Simulation summary

## CaTaF7 (space group P21/m)
DFT-r2SCAN results
band center of the strongest IR absorption: 493 cm-1
intensity of the strongest IR band: 456 km/mol
total integrated IR intensity: 2745 km/mol
highest polar longitudinal optical phonon frequency: 669 cm-1

## Ba4Co6F19 (space group #5)
r2SCAN+U results
remark: without LO-TO splitting
highest-frequency Γ mode without LO–TO splitting: 458 cm-1